DFT results

When the dissociation of Zn(acac)* into Zn* and acac* on Mo(110) (acac: acetylacetonate) is calculated with harmonic transition-state theory on r²SCAN+rVV10//rev-vdW-DF2 (remark: the same calculation in rev-vdW-DF2 missed its lab check on barriers; no saddle, as the path falls straight to the products; a reactant or product has no intact minimum), the log10 of the backward rate constant in s⁻¹ (300 °C, per site at unit coverages) is 9.7.